Simulation summary

NiInSn (F4̄3m, No. 216) by WC => average DOS within approximately ±0.2 eV of the Fermi level 0.371 states/eV per atom, average band velocity magnitude at EF 9.272 10⁵ m/s
Zr₃Ag₃Cd₂ (Pmm2, No. 25) by PBEsol => average DOS within approximately ±0.2 eV of the Fermi level 0.655 states/eV per atom
bcc Au by revPBE (remark: doubtful) => average DOS within approximately ±0.2 eV of the Fermi level 0.290 states/eV per atom
AuAg₂Pb₂ (Aea2, No. 41), same cell size and shape as AuAg₂In₂ by PBEsol (remark: doubtful) => average DOS within approximately ±0.2 eV of the Fermi level 0.325 states/eV per atom
PtGe (F4̄3m, No. 216) by revPBE => average DOS within approximately ±0.2 eV of the Fermi level 0.438 states/eV per atom, average band velocity magnitude at EF 9.169 10⁵ m/s
CaSnPb₂ (P4/mmm, No. 123) by PBEsol => average DOS within approximately ±0.2 eV of the Fermi level 0.348 states/eV per atom
cubic perovskite SrNbO3 (Pm-3m), at 5 GPa by PBE => average DOS within approximately ±0.2 eV of the Fermi level 0.239 states/eV per atom
AuBiH₄ (Cmmm, No. 65), at 6 gigapascals by LDA (VWN) => average DOS within approximately ±0.2 eV of the Fermi level 0.201 states/eV per atom